First-principles data

[PBE0-D3(BJ)//ωB97X-D3(BJ)] gas-phase EI fragmentation pathway WF2 + e⁻ → WF + F⁺ + 2e⁻ (remark: not checked against measurements; a ground state's spin is unsure): thermochemical threshold at 0 K = 23.45 eV
[r2SCAN-D4//ωB97X-D3(BJ)] reaction RhF(g) + e⁻ → Rh⁺(g) + F⁻(g) + e⁻ (remark: not checked against measurements; an electronic state is unsure; an atom's spin-orbit lowering may be too small): thermochemical threshold at 0 K = 8.45 eV
[PBE0-D3(BJ)//ωB97X-D3(BJ)] gas-phase dissociative electron attachment e⁻ + GaMe(NH2)2 → GaMe(NH2)⁻ + NH2 (remark: not checked against measurements): thermochemical threshold at 0 K = 2.68 eV
[PBE0-D3(BJ)//ωB97X-D3(BJ)] gas-phase dissociative electron attachment e⁻ + GaCl(OiPr) → GaCl⁻ + OiPr (remark: not checked against measurements): thermochemical threshold at 0 K = 1.23 eV
[ωB97M-V//ωB97X-D3(BJ)] gas-phase EI fragmentation pathway TiF(OH) + e⁻ → Ti(OH) + F⁺ + 2e⁻ (remark: not checked against measurements; a ground state's spin is unsure): thermochemical threshold at 0 K = 24.00 eV
[B2GP-PLYP-D3(BJ)//ωB97X-D3(BJ)] gas-phase dissociative ionization e⁻ + Ru(Me-amd)(CO)2 → Ru(CO)2 + Me-amd⁺ (rearranged) + 2 e⁻, Me-amd: N,N'-dimethylacetamidinato (remark: not checked against measurements): thermochemical threshold at 0 K = 12.12 eV
[PBE0-D3(BJ)//ωB97X-D3(BJ)] the gas-phase dissociative electron attachment e⁻ + ScH2 → ScH⁻ + H (remark: not checked against measurements): thermochemical threshold at 0 K = 1.99 eV
[CCSD(T)//ωB97X-D3(BJ)] gas-phase dissociative ionization e⁻ + AlH(OSiMe3) → AlH⁺ + OSiMe3 + 2 e⁻ (remark: not checked against measurements): thermochemical threshold at 0 K = 12.62 eV
[ωB97M-V//ωB97X-D3(BJ)] gas-phase ion-pair formation e⁻ + ZnEt(OtBu) → Zn(OtBu)⁻ + C2H5⁺ + e⁻ (remark: not checked against measurements): thermochemical threshold at 0 K = 9.27 eV
[ωB97M-V//ωB97X-D3(BJ)] gas-phase ion-pair formation e⁻ + SiH2(NCMe) → SiH2⁻ + MeCN⁺ + e⁻, NCMe: acetonitrile (remark: not checked against measurements): thermochemical threshold at 0 K = 11.73 eV
[PBE0-D3(BJ)//ωB97X-D3(BJ)] gas-phase ion-pair formation e⁻ + Ni(C2Me2)(CO)3 → Ni(C2Me2)(CO)2⁻ + CO⁺ + e⁻, C2Me2: 2-butyne (remark: not checked against measurements; the double hybrid and the other functionals disagree): thermochemical threshold at 0 K = 14.26 eV
[ωB97M-V//ωB97X-D3(BJ)] gas-phase ion-pair formation e⁻ + Mo(allyl) → Mo⁺ + allyl⁻ + e⁻ (remark: not checked against measurements): thermochemical threshold at 0 K = 8.20 eV
[CCSD(T)//ωB97X-D3(BJ)] the gas-phase dissociative ionization e⁻ + SiF2(OEt) → SiF2 + OEt⁺ (rearranged) + 2 e⁻ (remark: not checked against measurements): thermochemical threshold at 0 K = 9.20 eV
[r2SCAN-D4//ωB97X-D3(BJ)] loss of F⁻ from TaO2F on gas-phase electron attachment to leave neutral TaO2 (remark: not checked against measurements): thermochemical threshold at 0 K = 2.69 eV
[B2GP-PLYP-D3(BJ)//ωB97X-D3(BJ)] the gas-phase ion-pair formation e⁻ + EtCHO → CH3CH2CO⁺ + H⁻ + e⁻, parent molecule: propanal (remark: not checked against measurements): thermochemical threshold at 0 K = 9.90 eV
[CCSD(T)//ωB97X-D3(BJ)] reaction IrOF4(g) + e⁻ → IrF4⁻(g) + O(g) (remark: not checked against measurements; some of this molecule's thresholds have a large triples correction): thermochemical threshold at 0 K = -1.57 eV
[B2GP-PLYP-D3(BJ)//ωB97X-D3(BJ)] gas-phase dissociative electron attachment e⁻ + ZnCl(iPr-amd) → ZnCl + iPr-amd⁻, iPr-amd: N,N'-diisopropylacetamidinato (remark: not checked against measurements): thermochemical threshold at 0 K = 1.96 eV
[B2GP-PLYP-D3(BJ)//ωB97X-D3(BJ)] the gas-phase dissociative electron attachment e⁻ + GaCl3(AsH3) → GaCl2(AsH3)⁻ + Cl (remark: not checked against measurements): thermochemical threshold at 0 K = 1.52 eV
[ωB97M-V//ωB97X-D3(BJ)] gas-phase DEA channel SiF2(NH3) + e⁻ → SiF2⁻ + NH3 (remark: not checked against measurements): thermochemical threshold at 0 K = 0.42 eV
[CCSD(T)//ωB97X-D3(BJ)] gas-phase electron-impact dissociative ionization e + CHCl → CCl⁺ + H + 2e (remark: a ground state's spin is unsure; spin-contaminated): thermochemical threshold at 0 K = 12.08 eV
[r2SCAN-D4//ωB97X-D3(BJ)] the gas-phase dissociative ionization e⁻ + C2N2 → NCC⁺ + N + 2 e⁻, parent molecule: cyanogen: thermochemical threshold at 0 K = 19.60 eV
[B2GP-PLYP-D3(BJ)//ωB97X-D3(BJ)] gas-phase dissociative ionization e⁻ + BiPh3 → BiPh2 + Ph⁺ + 2 e⁻ (remark: not checked against measurements): thermochemical threshold at 0 K = 10.97 eV
[PBE0-D3(BJ)//ωB97X-D3(BJ)] gas-phase dissociative ionization e⁻ + SnCl2(NEtMe) → SnCl(NEtMe) + Cl⁺ + 2 e⁻ (remark: not checked against measurements): thermochemical threshold at 0 K = 15.30 eV
[PBE0-D3(BJ)//ωB97X-D3(BJ)] neutral loss of N2 on electron ionization of gaseous Fe(CO)3(N2) (products: Fe(CO)3⁺ + N2 + 2 e⁻) (remark: not checked against measurements): thermochemical threshold at 0 K = 7.72 eV
[B2GP-PLYP-D3(BJ)//ωB97X-D3(BJ)] the gas-phase dissociative electron attachment e⁻ + NbO(OMe)2 → NbO(OMe) + OCH3⁻ (remark: not checked against measurements): thermochemical threshold at 0 K = 3.49 eV
[r2SCAN-D4//ωB97X-D3(BJ)] reaction SiHFClI(g) + e⁻ → SiHClI⁻(g) + F(g) (remark: not checked against measurements): thermochemical threshold at 0 K = 3.92 eV
[r2SCAN-D4//ωB97X-D3(BJ)] gas-phase EI fragmentation pathway WH2F4 + e⁻ → WH2F3 + F⁺ + 2e⁻ (remark: not checked against measurements): thermochemical threshold at 0 K = 22.65 eV
[ωB97M-V//ωB97X-D3(BJ)] gas-phase EI fragmentation pathway CClI + e⁻ → CI + Cl⁺ + 2e⁻: thermochemical threshold at 0 K = 16.45 eV
[B2GP-PLYP-D3(BJ)//ωB97X-D3(BJ)] WCl2⁺ + NH2⁻ channel in the electron-impact ion-pair dissociation of gas-phase WCl2(NH2) (remark: not checked against measurements): thermochemical threshold at 0 K = 11.61 eV
[CCSD(T)//ωB97X-D3(BJ)] gas-phase dissociative electron attachment e⁻ + TiCpH3 → TiH3 + Cp⁻ (remark: not checked against measurements; some of this molecule's thresholds have a large triples correction): thermochemical threshold at 0 K = 2.46 eV
[CCSD(T)//ωB97X-D3(BJ)] the gas-phase dissociative ionization e⁻ + RuH2Cl → RuH2⁺ (rearranged) + Cl + 2 e⁻ (remark: not checked against measurements; a species has a lower, rearranged form): thermochemical threshold at 0 K = 10.82 eV
[PBE0-D3(BJ)//ωB97X-D3(BJ)] the gas-phase dissociative electron attachment e⁻ + WF3Cl3 → WF2Cl3⁻ + F (remark: not checked against measurements): thermochemical threshold at 0 K = 1.07 eV